[rev-vdW-DF2//r²SCAN+rVV10] a-InGaZnO4 with a surface OH coverage of 6.9 per nm², reaction Hf(NEtMe)4 → Hf(NEtMe)3* + NEtMe* (Hf(NEtMe)4 = tetrakis(ethylmethylamido)hafnium), A = 2.33 nm² per cell (remark: r2SCAN+rVV10 missed its lab check on barriers; a higher saddle may lie on the way; a lower path may exist; includes a rearrangement of the surface; one patch of a glass that a learned potential made; the adsorbed molecule has a nearly broken bond; the slab has a lower form): activation barrier (from the adsorbed state) = 1.26 eV
[transition-state theory on r²SCAN+rVV10] amorphous WO3 with 4.1 OH per nm² (a model of tungsten's native oxide), carrying the product of O-H* + Ru(dmbd)(CO)3 → O-Ru(CO)3(dmbd·H)*, reaction Ru(CO)3(dmbd·H)* + H2 → Ru(CO)2(dmbd·H)(H2)* + CO, 1.46 nm² cell, gas at 10 Pa (remark: not checked against measurements; one patch of a glass that a learned potential made; the ligand could probably leave far faster unaided; the saddle may be that of another motion; with estimated vibrations): log10 of the net rate per site in s⁻¹, ignoring competing reactions (150 °C) = -10.1, log10 of the net rate per site in s⁻¹, ignoring competing reactions (250 °C) = -7.0, log10 of the net rate per site in s⁻¹, ignoring competing reactions (350 °C) = -4.8, log10 of the net rate per site in s⁻¹, ignoring competing reactions (450 °C) = -3.3
[transition-state theory on r²SCAN+rVV10] hydroxylated monoclinic HfO2(-111), with 2.3 terminal OH and 2.3 bridging OH per nm², reaction [C4H9S]* + MoO2Cl2 → Cl* + [C4H9S]MoO2Cl at a full inhibitor layer of butanethiol (bound by BuSH + OH* → C4H9S* + H2O; 3.8 per nm²), 1.31 nm² cell, gas at 10 Pa (remark: not checked against measurements; a higher saddle may lie on the way; in the adsorbed product the ligand only bridges to the surface; no saddle was found; the products lie above the transition state; with estimated vibrations): log10 of the net rate per site in s⁻¹, ignoring competing reactions (250 °C) = 2.1, log10 of the net rate per site in s⁻¹, ignoring competing reactions (400 °C) = 2.9, log10 of the net rate per site in s⁻¹, ignoring competing reactions (550 °C) = 3.3
[transition-state theory on rev-vdW-DF2//r²SCAN+rVV10] disordered RuO2 layer on Ru(0001), with 3.8 OH per nm² (a model of ruthenium's native oxide), reaction Ru(EtCp)2 → C14H17Ru* + H* (by C-H scission, on the surface's metal atoms; Ru(EtCp)2 = bis(ethylcyclopentadienyl)ruthenium) at a full inhibitor layer of (dimethylamino)trimethylsilane (bound by SiMe3(NMe2) + H* → SiC3H9* + C2H7N; 2.5 per nm²), less one molecule per cell,, 1.57 nm² slab cell, gas phase at 10 Pa (remark: not checked against measurements; from a constrained structure, not a true saddle; its electronic state is in doubt; one patch of a glass that a learned potential made; with estimated vibrations): log10 of the rate constant of the reaction from the adsorbed state in s⁻¹ (250 °C) = 5.8, log10 of the forward rate per site in s⁻¹, ignoring the reverse reaction (250 °C) = -2.1
[transition-state theory on r²SCAN+rVV10] bare TiN(100), reaction Mo(CO)6 → Mo(CO)5* + CO* at a full inhibitor layer of octylphosphonic acid (bound by OctPO3H2 → PC8H18O3* + ½ H2; 5.0 per nm²), 1.78 nm² cell, gas at 10 Pa (remark: not checked against measurements; a surface atom is drawn up, over an unknown barrier; from a constrained structure, not a true saddle; the final products' energy is unknown; with estimated vibrations): log10 of the net rate per site in s⁻¹, ignoring competing reactions (150 °C) = -61.7, log10 of the net rate per site in s⁻¹, ignoring competing reactions (250 °C) = -50.3, log10 of the net rate per site in s⁻¹, ignoring competing reactions (350 °C) = -42.5
[transition-state theory on ωB97M-V//r²SCAN+rVV10] amorphous Al2O3 with 7.2 OH per nm², MoO2Cl2 adsorbed on a full inhibitor layer of (dimethylamino)dimethyl(octyl)silane (bound by SiMe2(nOct)(NMe2) + H* → SiC10H23* + C2H7N; 2.7 per nm²), 1.11 nm² cell (remark: not checked against measurements; one patch of a glass that a learned potential made; the slab has a lower form; with estimated vibrations): Arrhenius activation energy of molecular desorption (400 °C) = 0.51 eV, log10 of the rate constant of molecular desorption in s⁻¹ (250 °C) = 11.5, log10 of the rate constant of molecular desorption in s⁻¹ (400 °C) = 12.6
[transition-state theory on rev-vdW-DF2//r²SCAN+rVV10] w-CoO(0001) with a bridging OH density of 5.7 × 10¹⁴ cm⁻² (Co native oxide model), reaction O-H* + MoO2Cl2 → O-MoO2Cl* + HCl at a full inhibitor layer of 3-hexyne (bound by hexyne + H* → C6H11*; 2.8 per nm²), 1.40 nm² slab cell, gas phase at 10 Pa (remark: not checked against measurements; a higher saddle may lie on the way; an unconfirmed saddle; the separated products may be too high; this method nearly closes the oxide's gap; with estimated vibrations): log10 of the net rate per site in s⁻¹, ignoring competing reactions (250 °C) = -9.0, log10 of the net rate per site in s⁻¹, ignoring competing reactions (400 °C) = -7.2, log10 of the net rate per site in s⁻¹, ignoring competing reactions (550 °C) = -5.9
[transition-state theory on rev-vdW-DF2//r²SCAN+rVV10] bare Mo(110), reaction MoO2Br2 → MoO2Br* + Br* at a full inhibitor layer of butanethiol (bound by BuSH → C4H9S* + ½ H2; 5.9 per nm²), 1.54 nm² cell, gas at 10 Pa (remark: not checked against measurements; from a constrained structure, not a true saddle; other bonds change too; the adsorbed precursor is ionized, so this holds only at about one per cell; the inhibitors move aside, over an unknown barrier; the top may be a constrained point on the way into the layer; with estimated vibrations): log10 of the net rate per site in s⁻¹, ignoring competing reactions (250 °C) = -16.5, log10 of the net rate per site in s⁻¹, ignoring competing reactions (400 °C) = -13.0, log10 of the net rate per site in s⁻¹, ignoring competing reactions (550 °C) = -10.8
[optB88-vdW//r²SCAN+rVV10] Si0.5Ge0.5(100)-(2×1), with one Cl on each dimer atom, reaction SiH3Cl → SiH3* + Cl* (opening one of the surface's Si-Ge bonds), 1.22 nm² cell (remark: r2SCAN+rVV10 missed its lab check on barriers; a lower path may exist; one random arrangement of the alloy): activation barrier (from the adsorbed state) = 2.23 eV, transition-state energy (relative to the separated reactants) = 1.96 eV
[transition-state theory on optB88-vdW//r²SCAN+rVV10 (no better than guessing on published processes)] Ru(0001) (clean) vs. a-HfO2 (6.7 OH nm⁻²), initial uptake of tetraisopropoxohafnium with no inhibitor, under 10 Pa of precursor (remark: r2SCAN+rVV10 missed its lab check on sticking probabilities; first steps on ideal surfaces, not a film's selectivity; one patch of a glass that a learned potential made; this approach missed its lab check on selectivity; uptake on HfO2 may be too high; uptake on Ru(0001) may be too high): log10 of the uptake rate on Ru(0001) over that on HfO2 (150 °C) = 0.0, log10 of the uptake rate on Ru(0001) over that on HfO2 (250 °C) = 0.0, log10 of the uptake rate on Ru(0001) over that on HfO2 (350 °C) = 0.0
[transition-state theory on r²SCAN+rVV10] β-Si3N4(0001) with 6.0 OH and 6.0 NH per nm², carrying the product of Mo(cht)(CO)3 → Mo(cht)(CO)2* + CO, reaction Mo(cht)(CO)2* + H2 → MoH(CO)2(cht·H)*, 1.50 nm² cell, gas at 10 Pa (remark: not checked against measurements; an approximate top, which may be no true saddle; the precursor's own reaction is doubtful; the slab has a lower form; with estimated vibrations): log10 of the prefactor of the reaction from the adsorbed state in s⁻¹ (250 °C) = 10.5, log10 of the rate constant of the reaction from the adsorbed state in s⁻¹ (250 °C) = -2.6
[transition-state theory on optB88-vdW//r²SCAN+rVV10] (0001) facet of wurtzite-type ZnO bearing 5.6 bridging hydroxyl (OH) groups per square nanometer, MoO2Cl2 adsorbed on a full inhibitor layer of (dimethylamino)trimethylsilane (bound by SiMe3(NMe2) + H* → SiC3H9* + C2H7N; 2.8 per nm²), 1.44 nm² slab cell, gas phase at 10 Pa (remark: not checked against measurements; the polar slab has an unscreened field; with estimated vibrations): log10 of the equilibrium fractional coverage by the intact molecule, ignoring reactions (400 °C) = -10.6
[optB88-vdW//r²SCAN+rVV10] bare c-TaN(100) (distorted), pentakis(dimethylamido)tantalum adsorbed on a full inhibitor layer of acetic acid (bound by AcOH → C2H3O2* + ½ H2; 5.2 per nm²), A = 1.54 nm² per cell (remark: not checked against measurements; its electronic state is in doubt; the ideal slab's distortion is peculiar to this cell): molecular adsorption energy (negative if bound) = -0.76 eV
[rev-vdW-DF2//r²SCAN+rVV10] bare W(110), tris(tert-butoxy)(hydroxy)silane adsorbed on a full inhibitor layer of aniline (bound by aniline → C6H6N* + ½ H2; 2.7 per nm²), 1.48 nm² cell (remark: not checked against measurements): molecular adsorption energy (negative if bound) = -0.95 eV
[transition-state theory on HSE06-D3(BJ)//r²SCAN+rVV10] fully H-covered 4H-SiC(0001) with one adatom on each top Si site, reaction Si-H* + MoCl5 → Si-Cl* + MoHCl4, 0.98 nm² slab cell, gas phase at 10 Pa (remark: not checked against measurements; on the hexagonally stacked one of this polytype's two terraces): log10 of the rate constant of desorption of the gaseous product in s⁻¹ (250 °C) = 12.5
[transition-state theory on r²SCAN+rVV10] a-Ta2O5 with a surface OH coverage of 4.7 per nm², tricarbonyl(trimethylenemethane)ruthenium adsorbed on a full inhibitor layer of butylphosphonic acid (bound by BuPO3H2 + OH* → PC4H10O3* + H2O; 4.7 per nm²), less one molecule per cell,, A = 1.27 nm² per cell (remark: not checked against measurements; one patch of a glass that a learned potential made; the reference layer relaxed to a lower form; the slab has a lower form; with estimated vibrations): Arrhenius activation energy of molecular desorption (250 °C) = 0.55 eV, log10 of the prefactor of molecular desorption in s⁻¹ (250 °C) = 17.6, log10 of the rate constant of molecular desorption in s⁻¹ (150 °C) = 10.9, log10 of the rate constant of molecular desorption in s⁻¹ (250 °C) = 12.2, log10 of the rate constant of molecular desorption in s⁻¹ (350 °C) = 13.1